Simulation summary

With HSE06 ΔSCF on r2SCAN+rVV10 geometries, we obtain for a surface O atom (bonded to Ga, and to Si of the adsorbate; 0.1 Å above the adsorbate-free surface's top heavy atom) beside the adsorbed product of the step O-H* + SiMe3(NMe2) → O-SiMe3* + HNMe2 on GaN(0001), with OH on three in four of the top Ga atoms and H2O on the rest (coverage 0.95 per nm²) (remark: its lab check passed, but had no case like this; the slab has an unscreened polarization field; the surface is metastable, as it has a lower form; the slab's own field lowers the top's lines by roughly 0.2 eV against the substrate's; the product may have lower forms) an O 1s binding energy (referenced to the vacuum level of the adsorbate-free surface, calibrated to one measured line) of 535.26 eV.
Calculations on the reaction Hf(MeCp)2Me(OMe) → Hf(MeCp)2(OMe)* + Me* (opening one of the surface's Si-Si bonds; Hf(MeCp)2Me(OMe) = methoxo(methyl)bis(methylcyclopentadienyl)hafnium) on Si(100) (2×1) reconstructed surface with every dimer atom capped by one H (surface cell area 1.18 nm², p = 10 Pa) with transition-state theory on r2SCAN+rVV10 (remark: this method missed its lab check on sticking probabilities; from a constrained structure, not a true saddle; the product can fall back, so it assumes a further step that takes 1 s; with estimated vibrations) yield a log10 of the site-normalised net rate (s⁻¹) at 150 °C, parallel reactions not considered of -11.3, a log10 of the site-normalised net rate (s⁻¹) at 250 °C, parallel reactions not considered of -9.8, a log10 of the site-normalised net rate (s⁻¹) at 350 °C, parallel reactions not considered of -10.3 and a log10 of the site-normalised net rate (s⁻¹) at 450 °C, parallel reactions not considered of -10.9.
With transition-state theory on r2SCAN+rVV10, we obtain for the reaction MoO2Cl2 → MoO2Cl* + Cl* (dissociative adsorption) on clean ZnO(10-10) (wurtzite) (cell cross-section 1.34 nm² parallel to the surface) (remark: this method missed its lab check on barriers; a lower path may exist) a log10 of the rate coefficient in s⁻¹ for crossing the barrier out of the adsorbed state at 100 °C of 9.0, a log10 of the rate coefficient in s⁻¹ for crossing the barrier out of the adsorbed state at 200 °C of 9.6, a log10 of the rate coefficient in s⁻¹ for crossing the barrier out of the adsorbed state at 300 °C of 10.0 and a log10 of the rate coefficient in s⁻¹ for crossing the barrier out of the adsorbed state at 400 °C of 10.3.
With transition-state theory on HSE06-D3(BJ)//r2SCAN+rVV10, we obtain for the reaction O-H* + O-AlMeCl* → (O)2AlCl* + CH4 (later ligand exchange; following O-H* + AlMe2Cl → O-AlMeCl* + CH4; the grafted Al is bonded to one O and two OH of the surface) on hydroxylated (0001) surface of α-Al₂O₃ with a bridging OH density of 15.3 nm⁻² (cell cross-section 1.37 nm² parallel to the surface) (remark: r2SCAN+rVV10 missed its lab check on barriers) a decadic logarithm of the kinetic constant for passing over the barrier, k in s⁻¹, at 100 °C of 6.0, a decadic logarithm of the kinetic constant for passing over the barrier, k in s⁻¹, at 200 °C of 7.4, a decadic logarithm of the kinetic constant for passing over the barrier, k in s⁻¹, at 300 °C of 8.3 and a decadic logarithm of the kinetic constant for passing over the barrier, k in s⁻¹, at 400 °C of 9.0.